DFT results

Crystal  Space group  Theory  Result
SrZnB2O5  C2  r2SCAN meta-GGA  occupation n_3d per Zn atom 9.9; centre of gravity of the occupied Zn 3d states with respect to the top of the valence band -4.30 eV; occupation n_2p per B atom 1.1; centre of gravity of the occupied B 2p states with respect to the top of the valence band -4.84 eV; occupation n_2p per O atom 5.1; centre of gravity of the occupied O 2p states with respect to the top of the valence band -3.07 eV
ScHfRh<sub>2</sub>  P4/mmm, tetragonal  r2SCAN meta-GGA  occupation n_3d per Sc atom 1.7; band center ε_3d − E<sub>F</sub> of occupied Sc states -2.81 eV; occupation n_5d per Hf atom 2.9; band center ε_5d − E<sub>F</sub> of occupied Hf states -3.44 eV; occupation n_4d per Rh atom 8.4; band center ε_4d − E<sub>F</sub> of occupied Rh states -3.29 eV
ScPdCuAu  F-43m, cubic  r2SCAN meta-GGA  occupation n_3d per Sc atom 1.8; band center ε_3d − E<sub>F</sub> of occupied Sc states -2.94 eV; occupation n_4d per Pd atom 9.4; band center ε_4d − E<sub>F</sub> of occupied Pd states -3.13 eV; occupation n_3d per Cu atom 9.8; band center ε_3d − E<sub>F</sub> of occupied Cu states -2.49 eV
Fe<sub>3</sub>Pd<sub>4</sub>Cu  P4/mmm, tetragonal  r2SCAN meta-GGA  occupation n_3d per Fe atom 6.5; band center ε_3d − E<sub>F</sub> of occupied Fe states -3.30 eV; occupation n_4d per Pd atom 9.4; band center ε_4d − E<sub>F</sub> of occupied Pd states -3.35 eV; occupation n_3d per Cu atom 9.8; band center ε_3d − E<sub>F</sub> of occupied Cu states -2.27 eV
Zr<sub>2</sub>Pd<sub>3</sub>Zn  P4mm, tetragonal  r2SCAN meta-GGA  occupation n_4d per Zr atom 3.0; band center ε_4d − E<sub>F</sub> of occupied Zr states -2.61 eV; occupation n_4d per Pd atom 9.2; band center ε_4d − E<sub>F</sub> of occupied Pd states -3.54 eV; occupation n_3d per Zn atom 9.9; band center ε_3d − E<sub>F</sub> of occupied Zn states -7.59 eV
YNi<sub>3</sub>Al<sub>2</sub>  P6/mmm, hexagonal  r2SCAN meta-GGA  occupation n_4d per Y atom 2.1; band center ε_4d − E<sub>F</sub> of occupied Y states -2.83 eV; occupation n_3d per Ni atom 8.9; band center ε_3d − E<sub>F</sub> of occupied Ni states -2.22 eV; occupation n_3p per Al atom 2.4; band center ε_3p − E<sub>F</sub> of occupied Al states -3.54 eV
Cs<sub>2</sub>LiNbTe<sub>4</sub>  Fddd, orthorhombic  r2SCAN+rVV10  occupation n_5p per Cs atom 6.0; centre of gravity of the occupied Cs 5p states with respect to the top of the valence band -8.45 eV; occupation n_4d per Nb atom 4.1; centre of gravity of the occupied Nb 4d states with respect to the top of the valence band -2.10 eV; occupation n_5s per Te atom 1.8; centre of gravity of the occupied Te 5s states with respect to the top of the valence band -10.20 eV
C<sub>12</sub>H<sub>12</sub>BIN<sub>2</sub>O<sub>3</sub>  P-1, triclinic  r2SCAN+rVV10  occupation n_2p per C atom 2.8; centre of gravity of the occupied C 2p states with respect to the top of the valence band -4.78 eV; occupation n_1s per H atom 0.6; centre of gravity of the occupied H 1s states with respect to the top of the valence band -6.24 eV; occupation n_2p per B atom 1.3; centre of gravity of the occupied B 2p states with respect to the top of the valence band -4.81 eV
La<sub>2</sub>YCuS<sub>5</sub>  Pnma, orthorhombic  r2SCAN meta-GGA  occupation n_3p per S atom 4.8; centre of gravity of the occupied S 3p states with respect to the top of the valence band -2.81 eV
Sc<sub>3</sub>Pt<sub>2</sub>AuIn<sub>3</sub>  P-62m, hexagonal  r2SCAN meta-GGA  occupation n_3d per Sc atom 1.8; band center ε_3d − E<sub>F</sub> of occupied Sc states -2.14 eV; occupation n_5d per Pt atom 9.0; band center ε_5d − E<sub>F</sub> of occupied Pt states -3.42 eV; occupation n_5d per Au atom 9.5; band center ε_5d − E<sub>F</sub> of occupied Au states -5.43 eV
SmCoAsO  P4/nmm, tetragonal  r2SCAN meta-GGA  occupation n_4p per As atom 3.8; band center ε_4p − E<sub>F</sub> of occupied As states -4.08 eV; occupation n_2p per O atom 4.8; band center ε_2p − E<sub>F</sub> of occupied O states -4.31 eV
LaNi3Al9  R32  r2SCAN meta-GGA  occupation n_5d per La atom 2.7; band center ε_5d − E<sub>F</sub> of occupied La states -2.33 eV; occupation n_4f per La atom 0.2; band center ε_4f − E<sub>F</sub> of occupied La states -1.87 eV; occupation n_3d per Ni atom 8.9; band center ε_3d − E<sub>F</sub> of occupied Ni states -2.41 eV
C<sub>18</sub>H<sub>8</sub>N<sub>5</sub>S<sub>2</sub>  P2<sub>1</sub>/m, monoclinic  r2SCAN+rVV10  occupation n_2p per C atom 2.6; band center ε_2p − E<sub>F</sub> of occupied C states -5.92 eV; occupation n_1s per H atom 0.7; band center ε_1s − E<sub>F</sub> of occupied H states -6.78 eV; occupation n_2p per N atom 3.5; band center ε_2p − E<sub>F</sub> of occupied N states -4.50 eV
HfZrO  P3m1, trigonal  r2SCAN meta-GGA  occupation n_5d per Hf atom 2.7; band center ε_5d − E<sub>F</sub> of occupied Hf states -2.36 eV; occupation n_4d per Zr atom 2.9; band center ε_4d − E<sub>F</sub> of occupied Zr states -2.11 eV; occupation n_2p per O atom 4.9; band center ε_2p − E<sub>F</sub> of occupied O states -7.30 eV
Hf<sub>4</sub>Zr<sub>3</sub>  P6<sub>3</sub>/m, hexagonal  r2SCAN meta-GGA  occupation n_5d per Hf atom 3.0; band center ε_5d − E<sub>F</sub> of occupied Hf states -1.72 eV; occupation n_4d per Zr atom 3.1; band center ε_4d − E<sub>F</sub> of occupied Zr states -1.63 eV
HfZnAl<sub>4</sub>  Cmmm, orthorhombic  r2SCAN meta-GGA  occupation n_5d per Hf atom 3.7; band center ε_5d − E<sub>F</sub> of occupied Hf states -2.46 eV; occupation n_3d per Zn atom 9.9; band center ε_3d − E<sub>F</sub> of occupied Zn states -7.74 eV; occupation n_3p per Al atom 2.2; band center ε_3p − E<sub>F</sub> of occupied Al states -4.24 eV
Na<sub>10</sub>CaSn<sub>12</sub>  I-43m, cubic  r2SCAN meta-GGA  occupation n_5s per Sn atom 1.6; centre of gravity of the occupied Sn 5s states with respect to the top of the valence band -6.48 eV; occupation n_5p per Sn atom 3.0; centre of gravity of the occupied Sn 5p states with respect to the top of the valence band -1.57 eV
Sr<sub>2</sub>Cu<sub>4</sub>GaGe<sub>3</sub>  P-4m2, tetragonal  r2SCAN meta-GGA  occupation n_3d per Cu atom 9.7; band center ε_3d − E<sub>F</sub> of occupied Cu states -3.29 eV; occupation n_4s per Ga atom 1.4; band center ε_4s − E<sub>F</sub> of occupied Ga states -6.11 eV; occupation n_4p per Ga atom 2.5; band center ε_4p − E<sub>F</sub> of occupied Ga states -2.87 eV
CaPd<sub>2</sub>Al  P6<sub>3</sub>/mmc, hexagonal  r2SCAN meta-GGA  occupation n_4d per Pd atom 9.5; band center ε_4d − E<sub>F</sub> of occupied Pd states -3.27 eV; occupation n_3p per Al atom 2.2; band center ε_3p − E<sub>F</sub> of occupied Al states -3.00 eV
BaRh<sub>2</sub>Zn<sub>3</sub>  Cmcm, orthorhombic  r2SCAN meta-GGA  occupation n_5p per Ba atom 6.0; band center ε_5p − E<sub>F</sub> of occupied Ba states -13.78 eV; occupation n_4d per Rh atom 8.9; band center ε_4d − E<sub>F</sub> of occupied Rh states -1.87 eV; occupation n_3d per Zn atom 10; band center ε_3d − E<sub>F</sub> of occupied Zn states -7.04 eV
La2Pt4AgP3  P-4m2  r2SCAN meta-GGA  occupation n_5d per La atom 2.1; band center ε_5d − E<sub>F</sub> of occupied La states -3.22 eV; occupation n_4f per La atom 0.2; band center ε_4f − E<sub>F</sub> of occupied La states -2.31 eV; occupation n_5d per Pt atom 8.9; band center ε_5d − E<sub>F</sub> of occupied Pt states -3.84 eV
Hf<sub>5</sub>Ir<sub>2</sub>In<sub>4</sub>  Pbam, orthorhombic  r2SCAN meta-GGA  occupation n_5d per Hf atom 3.0; band center ε_5d − E<sub>F</sub> of occupied Hf states -2.66 eV; occupation n_5d per Ir atom 7.9; band center ε_5d − E<sub>F</sub> of occupied Ir states -3.56 eV; occupation n_5s per In atom 1.1; band center ε_5s − E<sub>F</sub> of occupied In states -6.64 eV
Ca<sub>2</sub>Au<sub>3</sub>Al<sub>4</sub>Si  P-4m2, tetragonal  r2SCAN meta-GGA  occupation n_5d per Au atom 9.6; band center ε_5d − E<sub>F</sub> of occupied Au states -5.63 eV; occupation n_3p per Al atom 2.5; band center ε_3p − E<sub>F</sub> of occupied Al states -3.37 eV; occupation n_3p per Si atom 3.1; band center ε_3p − E<sub>F</sub> of occupied Si states -3.73 eV
TbScSb  P4/nmm, tetragonal  r2SCAN+rVV10  occupation n_5p per Sb atom 3.8; band center ε_5p − E<sub>F</sub> of occupied Sb states -3.21 eV
LiAgThTe<sub>3</sub>  Cmcm, orthorhombic  r2SCAN+rVV10  occupation n_4d per Ag atom 9.8; centre of gravity of the occupied Ag 4d states with respect to the top of the valence band -4.42 eV; occupation n_6d per Th atom 2.5; occupation n_5f per Th atom 0.6; centre of gravity of the occupied Th 5f states with respect to the top of the valence band -1.26 eV; occupation n_5s per Te atom 1.8
Sc<sub>8</sub>GaSn<sub>2</sub>  C2/m, monoclinic  r2SCAN meta-GGA  occupation n_3d per Sc atom 1.9; band center ε_3d − E<sub>F</sub> of occupied Sc states -1.20 eV; occupation n_4s per Ga atom 1.3; band center ε_4s − E<sub>F</sub> of occupied Ga states -6.70 eV; occupation n_4p per Ga atom 2.9; band center ε_4p − E<sub>F</sub> of occupied Ga states -2.00 eV
phenakite-type Li<sub>2</sub>MoO<sub>4</sub>  -  r2SCAN meta-GGA  occupation n_4d per Mo atom 3.4; centre of gravity of the occupied Mo 4d states with respect to the top of the valence band -3.30 eV; occupation n_2p per O atom 4.9; centre of gravity of the occupied O 2p states with respect to the top of the valence band -1.57 eV
ordered MnTe<sub>0.5</sub>Se<sub>1.5</sub>  P-3m1, trigonal  r2SCAN+rVV10  occupation n_3d per Mn atom 5.4; band center ε_3d − E<sub>F</sub> of occupied Mn states -3.50 eV; occupation n_5s per Te atom 1.9; band center ε_5s − E<sub>F</sub> of occupied Te states -11.31 eV; occupation n_5p per Te atom 4.3; band center ε_5p − E<sub>F</sub> of occupied Te states -2.82 eV
Ca13Y6F43  R3  r2SCAN meta-GGA  occupation n_4d per Y atom 1.0; centre of gravity of the occupied Y 4d states with respect to the top of the valence band -8.55 eV; occupation n_2p per F atom 5.7; centre of gravity of the occupied F 2p states with respect to the top of the valence band -7.79 eV
BaPdZn2  R-3m  r2SCAN meta-GGA  occupation n_5p per Ba atom 6.0; band center ε_5p − E<sub>F</sub> of occupied Ba states -14.33 eV; occupation n_4d per Pd atom 9.6; band center ε_4d − E<sub>F</sub> of occupied Pd states -3.09 eV; occupation n_3d per Zn atom 10; band center ε_3d − E<sub>F</sub> of occupied Zn states -7.50 eV
Rb<sub>3</sub>Dy<sub>2</sub>HoO<sub>6</sub>  C2/m, monoclinic  r2SCAN meta-GGA  occupation n_4p per Rb atom 5.9; centre of gravity of the occupied Rb 4p states with respect to the top of the valence band -9.99 eV; occupation n_5d per Dy atom 1.3; centre of gravity of the occupied Dy 5d states with respect to the top of the valence band -1.62 eV; occupation n_5d per Ho atom 1.3; centre of gravity of the occupied Ho 5d states with respect to the top of the valence band -1.61 eV
La<sub>2</sub>Y<sub>2</sub>Au<sub>3</sub>  I2<sub>1</sub>3, cubic  r2SCAN meta-GGA  occupation n_5d per Au atom 9.5; band center ε_5d − E<sub>F</sub> of occupied Au states -5.14 eV